Crystal & Symmetry & Case & Theory & IP [eV] \\
\hline
InBP$_2$(11$\bar{2}$0) & R3m & 3.6 Å slab & r2SCAN+rVV10 & 5.56 \\